Calculated properties

[r²SCAN] tetragonal Ta2HfB2 (No. 127), plane: (0 0 1), along: 1 0 0: peak shear stress of the perfect crystal on (001) along the a axis = 30.0 GPa, shear strain at peak stress = 25 %
[r²SCAN+rVV10] monoclinic Rb2Te5(22-1) surface (No. 12): surface energy σ = 0.3 J/m^2
[r²SCAN+rVV10] ThSiTe (I4/mmm): total magnetic moment per atom = 0.0 μB/atom
[r²SCAN+U] trigonal VCa2O3 (No. 164), gap: HSE06, wavelength: 589, thickness: 500: calculated Kane energy at the minimum direct band gap = 0.03 eV
[r²SCAN] hexagonal Mn3Ta2Si (No. 194): crystal density = 11.39 g cm⁻³, ΔE vs. competing phases = -14 meV atom⁻¹, cohesion energy = 5.37 eV/atom, density of states at the Fermi level = 0.74 per eV per atom
[r²SCAN+rVV10] cubic Cr2MgSe4 (No. 227): crystal density = 4.85 g cm⁻³, ΔE vs. competing phases = -8 meV atom⁻¹, cohesion energy = 3.90 eV/atom
[r²SCAN] rhombohedral Al2PbSb2O7 (No. 155): crystal density = 5.24 g cm⁻³, ΔE vs. competing phases = 48 meV atom⁻¹, cohesion energy = 5.05 eV/atom
[r²SCAN] monoclinic AgAsO2 (No. 4): crystal density = 5.45 g cm⁻³, ΔE vs. competing phases = 60 meV atom⁻¹, cohesion energy = 3.73 eV/atom
[r²SCAN] orthorhombic Mn2B(112) surface: work function Φ = 4.2 eV
[r²SCAN+U] Ca3Fe3(AsO4)4 (P21/c): crystal density = 3.94 g cm⁻³, ΔE vs. competing phases = 27 meV atom⁻¹
[HSE06] orthorhombic W2BaO6 (No. 63): cell volume per atom = 14 Å3/atom
[r²SCAN+rVV10] HfZrSeS5 (Pm): calculated energy gap = 1.3 eV
[r²SCAN] AgZnInTe3 (Cm): cell volume per atom = 32 Å3/atom
[r²SCAN+U] tetragonal V2Ba3O7 (No. 139): incompressibility = 116 GPa
[r²SCAN+rVV10] tetragonal Sc2SiSe(001) surface (No. 141): work function Φ = 4.2 eV
[r²SCAN] tetragonal CuNbSi(112) surface (No. 129): work function Φ = 4.5 eV